{"compound": "Ga4AlAs5", "space_group": "Cm", "method": "DFT-LDA", "directionally averaged hole effective mass (harmonic mean) [m_e]": 0.088}
{"compound": "theta-Al2O3", "space_group": "C2/m", "system": "P substituting for O (site 1 of 3), 1 in 36", "method": "DFT-LDA", "total spin magnetic moment of the cell [Bohr magnetons]": 1, "maximum spin magnetic moment on a single atom [Bohr magnetons]": 0.684}
{"compound": "S2Se2TaW", "system": "neutral selenium vacancy (next to 1 Ta and 2 W) in a sheet, 36-atom cell", "method": "MS-PBEl", "remark": "doubtful", "WF [eV]": 5.49}
{"compound": "monoclinic AgCaGa4", "space_group": "C2/m", "method": "HSE", "density of states N(E) averaged over approximately EF ± 0.4 eV [states/eV per atom]": 0.290}
{"compound": "CaPt2GeSi", "space_group": "P4/nmm", "system": "neutral Pt interstitial, 30-atom cell, from the pure elements", "method": "HSE", "remark": "doubtful: it includes the strain energy of another functional's geometry", "ΔEf [eV]": 0.57}
{"compound": "monoclinic Sc5Se8", "space_group": "C2/m", "system": "neutral scandium self-interstitial, 26-atom cell", "method": "r²SCAN", "density of states N(E) averaged over approximately EF ± 0.4 eV [states/eV per atom]": 0.273}
{"compound": "orthorhombic CsGaHg2Se4", "space_group": "I222", "system": "(001) face, 9.1 Å film", "method": "DFT-LDA", "IP [eV]": 5.66}
{"compound": "tetragonal MgRhZr", "space_group": "P4/nmm", "system": "(100) face, 13.0 Å film", "method": "HSE12s", "WF [eV]": 3.87}
{"compound": "trigonal Ag2MgSrZn2", "space_group": "P-3m1", "method": "GGA-PBEsol", "volume [Å³/atom]": 21.1}
{"compound": "CuHfPd2", "system": "(100)-oriented slab, about 8 Å thick ({110} on the underlying tetragonal axes), with Li for the outermost Cu", "method": "GGA-PBEsol", "WF [eV]": 3.98}
{"compound": "CoCuInBi", "space_group": "Pmc21", "system": "(010) surface, 16.4 Å film", "method": "HISS", "WF [eV]": 4.41}
{"compound": "Cr5B2P", "space_group": "Fmmm", "system": "Sb substituting for Cr (9-fold site), 1 in 20", "method": "r²SCAN", "density of states N(E) averaged over approximately EF ± 0.4 eV [states/eV per atom]": 0.903}
{"compound": "orthorhombic ordered Mg0.5Zn1.5LaGa2", "space_group": "C222", "system": "substitutional germanium impurity at the gallium site (site 2 of 3), 1 in 12", "method": "GGA-PBEsol", "energy of substitution [eV]": 0.04}
{"compound": "orthorhombic AsPdY", "space_group": "Pnma", "system": "(100) face, 3.5 Å film", "method": "r²SCAN+D3(BJ)-ATM", "surface energy γ [J/m2]": 1.50}
{"compound": "rhombohedral Al4IrNiRh2", "space_group": "R-3m", "system": "neutral nickel-on-iridium antisite, 32-atom cell", "method": "r²SCAN-L", "density of states N(E) averaged over approximately EF ± 0.4 eV [states/eV per atom]": 0.491}
{"compound": "tetragonal FeNi6Zn", "space_group": "P4/mmm", "system": "neutral hydrogen interstitial defect, 32-atom cell", "method": "r²SCAN", "density of states N(E) averaged over approximately EF ± 0.4 eV [states/eV per atom]": 0.600, "spin polarization ratio near the Fermi energy [%]": -49.43, "total spin magnetic moment of the cell [Bohr magnetons]": 25.21, "maximum spin magnetic moment on a single atom [Bohr magnetons]": 3.107}
{"compound": "hexagonal Ag2Al3Ni", "space_group": "P-6m2", "system": "neutral aluminum self-interstitial, 24-atom cell, from the pure elements", "method": "GGA-PBEsol", "ΔEf [eV]": 1.50}
{"compound": "tetragonal Ag2LaY", "space_group": "P4/mmm", "method": "r²SCAN", "volume [Å³/atom]": 25.7}
{"compound": "rhombohedral Al5Co2NiRu2", "space_group": "R-3m", "method": "HSE", "density of states N(E) averaged over approximately EF ± 0.2 eV [states/eV per atom]": 0.149}
{"compound": "tetragonal palladium monoselenide", "space_group": "P4_2/m", "system": "substitutional yttrium impurity at the palladium site (site 1 of 3), 1 in 16", "method": "GAM", "density of states N(E) averaged over approximately EF ± 0.4 eV [states/eV per atom]": 0.277}
{"compound": "monoclinic trivanadium tetrasulfide", "space_group": "C2/m", "method": "r²SCAN", "remark": "doubtful: the run may have ended in a false, metastable or unconverged electronic or spin state", "density of states N(E) averaged over approximately EF ± 0.4 eV [states/eV per atom]": 0.383, "spin polarization ratio near the Fermi energy [%]": 32.86, "maximum spin magnetic moment on a single atom [Bohr magnetons]": 1.951}
{"compound": "VNbO4", "space_group": "Pmma", "system": "Hf substituting for Nb, 1 in 4", "method": "r²SCAN", "lattice parameter along the a axis [angstrom]": 3.916, "b-axis length [angstrom]": 6.226, "length of lattice vector c [angstrom]": 8.830, "⟨dNN⟩ (dopant site, 5-fold coordination) [angstrom]": 2.024, "atomic volume change ΔΩ/Ω0 [%]": 0.295}
{"compound": "monoclinic ordered ZnS0.2Se0.4Te0.4", "space_group": "Cm", "method": "HSE", "volume [Å³/atom]": 24.7}
{"compound": "tetragonal HfPdTaTi", "space_group": "P4mm", "method": "DFT-LDA", "remark": "doubtful: it includes the strain energy of another functional's geometry", "E_f [eV atom⁻¹]": -0.33}